Simulation summary

YHf4Co5 (space group P4/mmm), (110) surface, 8.9 Å film / HSE06 / calculated bandgap 0.00 eV